Simulation summary

Crystal, Space group, Theory, Result
Pb2MgTeO6, R-3, r2SCAN shifted to the HSE06 gap, refractive index at long wavelengths 2.21; electronic permittivity 4.88; refractive index at 589 nm 2.27; birefringence at long wavelengths 0.001; birefringence at 589 nm 0.002; Abbe number 26
ZnBeSe2, Pmn21, r2SCAN shifted to the HSE06 gap, refractive index at long wavelengths 2.41; electronic permittivity 5.79; refractive index at 589 nm 2.51; birefringence at long wavelengths 0.037; birefringence at 589 nm 0.042; Abbe number 18
Ho₂CeCs₂Se₆, "C2/m, no. 12", r2SCAN+rVV10 shifted to the HSE06 gap, refractive index at long wavelengths 2.29; electronic permittivity 5.24; refractive index at 589 nm 2.57; birefringence at long wavelengths 0.209; birefringence at 589 nm 0.423; onset of direct absorption at 1 per μm 2.35 eV
RhAsP, "P2₁/c, no. 14", r2SCAN shifted to the HSE06 gap, refractive index at long wavelengths 4.55; electronic permittivity 20.7; refractive index at 589 nm 4.73; birefringence at long wavelengths 0.047; birefringence at 589 nm 0.464; onset of direct absorption at 1 per μm 1.13 eV
C12H12Dy2N2O16, P-1, r2SCAN+rVV10 shifted to the HSE06 gap, refractive index at long wavelengths 1.66; electronic permittivity 2.77; refractive index at 589 nm 1.69; birefringence at long wavelengths 0.140; birefringence at 589 nm 0.149; Abbe number 47
CaYCuTe2S, Cmcm, r2SCAN shifted to the HSE06 gap, refractive index at long wavelengths 2.88; electronic permittivity 8.31; refractive index at 589 nm 3.36; birefringence at long wavelengths 0.098; birefringence at 589 nm 0.280; onset of direct absorption at 1 per μm 1.80 eV
SnGd₂At₂, "P3̄m1, no. 164", r2SCAN+rVV10 shifted to the HSE06 gap, refractive index at long wavelengths 3.75; electronic permittivity 14.1; refractive index at 589 nm 2.53; birefringence at long wavelengths 1.060; birefringence at 589 nm 1.388; onset of direct absorption at 1 per μm 0.68 eV
NiVO₉P₂, "Pnma, no. 62", r2SCAN+U shifted to the HSE06 gap, refractive index at long wavelengths 2.13; electronic permittivity 4.54; refractive index at 589 nm 2.25; birefringence at long wavelengths 0.364; birefringence at 589 nm 0.559; onset of direct absorption at 1 per μm 1.34 eV
ZnGa2Te4, P-42m, r2SCAN+rVV10 shifted to the HSE06 gap, refractive index at long wavelengths 3.00; electronic permittivity 9.01; refractive index at 589 nm 3.48; birefringence at long wavelengths 0.042; birefringence at 589 nm 0.043; onset of direct absorption at 1 per μm 1.59 eV
GdSc3(BO3)4, P-1, r2SCAN shifted to the HSE06 gap, refractive index at long wavelengths 1.81; electronic permittivity 3.28; refractive index at 589 nm 1.83; birefringence at long wavelengths 0.065; birefringence at 589 nm 0.067; Abbe number 53
C7H11MnN2O4P, P21, r2SCAN+rVV10 shifted to the HSE06 gap, refractive index at long wavelengths 1.67; electronic permittivity 2.79; refractive index at 589 nm 1.69; birefringence at long wavelengths 0.068; birefringence at 589 nm 0.075; Abbe number 38
PbS₂O₃, "Pbca, no. 61", r2SCAN+rVV10 shifted to the HSE06 gap, refractive index at long wavelengths 2.11; electronic permittivity 4.46; refractive index at 589 nm 2.18; birefringence at long wavelengths 0.092; birefringence at 589 nm 0.105; Abbe number 24